First-principles data

reaction CoCp(CO)2* → Co(CO)2* + (Cp)* on Si-terminated CoSi2(111) / optB88-vdW//rev-vdW-DF2 (remark: this method puts whole depositions too far uphill) / reaction energy at infinite separation of the adsorbed species -0.71 eV
a-InGaZnO (In:Ga:Zn = 2:1:2), Ga atom (bonded to 5 O; 3.61 Å from the defect) at interstitial H (charge -1; as H on metal; nearest metals Ga at 1.6 Å, Ga at 2.1 Å, Zn at 2.9 Å, Ga at 3.2 Å and Ga at 3.2 Å) / LAK on r²SCAN geometries (remark: such values missed their lab check; a learned potential made the glass; usually not the lowest form at this charge; the sign means little, as η is near 1) / ⁷¹Ga quadrupolar coupling constant C_Q -11.9 MHz